compound & symmetry & case & theory & remark & result \\
\hline
cubic diamond (C) & - & S–vacancy pair (SC–VC), charge -1, spin 1/2, about D3d symmetry, nucleus: C with 4 C at 1.54 to 1.55 Å, 3.18 Å from the atom with the most spin, mean of 6 alike & HSE06 & - & isotropic ¹³C hyperfine coupling a 6.87 MHz; axial ¹³C hyperfine coupling b (A∥ = a + 2b) 0.50 MHz; net spin on the atom (in its Voronoi cell) 0.004 electrons; net s spin on the atom (in its PAW sphere) 0.001 electrons; net p spin on the atom (in its PAW sphere) 0.001 electrons \\
β-SiC & - & B–C complex (BSi–CSi), 3C polytype, charge 0, spin 1/2, about Cs symmetry, nucleus: C with 1 B at 1.64 Å and 3 Si at 1.90 to 1.91 Å, 3.18 Å from the atom with the most spin, mean of 2 alike & PBEsol on HSE06 geometries & - & isotropic ¹³C hyperfine coupling a 7.27 MHz; axial ¹³C hyperfine coupling b (A∥ = a + 2b) 3.30 MHz; net spin on the atom (in its Voronoi cell) 0.030 electrons \\
HfO₂ & Pca2₁, No. 29 & C–vacancy complex (CO–VO), charge +3, spin 1/2, on the O site with 3 Hf at a mean 2.10 Å and the O site with 4 Hf at a mean 2.18 Å, about C1 symmetry, nucleus: C with 1 O at 1.40 Å and 3 Hf at 2.20 to 2.50 Å, part of the defect and with the most spin & HSE06 & the electron may be partly the host's own & isotropic ¹³C hyperfine coupling a 59.7 MHz; axial ¹³C hyperfine coupling b (A∥ = a + 2b) 61.8 MHz; net spin on the atom (in its Voronoi cell) 0.657 electrons; net s spin on the atom (in its PAW sphere) 0.020 electrons; net p spin on the atom (in its PAW sphere) 0.333 electrons \\
beta-Si₃N₄ & P6₃/m, No. 176 & C–Mg complex (CN–MgSi), charge 0, spin 1/2, on the N site with 3 Si at a mean 1.73 Å, about C1 symmetry, nucleus: C with 1 N at 1.53 Å, 2 Si at 1.91 Å and 1 Mg at 2.27 Å, part of the defect and with the most spin & DD-PBE0 on HSE06 geometries & - & isotropic ¹³C hyperfine coupling a 91.2 MHz; axial ¹³C hyperfine coupling b (A∥ = a + 2b) 67.7 MHz; net spin on the atom (in its Voronoi cell) 0.679 electrons \\